First-principles data

KTaO₃ (potassium tantalum oxide) (space group No. 221), cubic perovskite, [110] uniaxial-stress tensile loading, transverse and shear stresses relaxed by DFT (r2SCAN) (remark: run without spin, though a magnetic state lies lower at the highest stress; past the first instability in r2SCAN) → d(K–O) of the most stretched bond at tensile strain ε = 45% 4.091 Å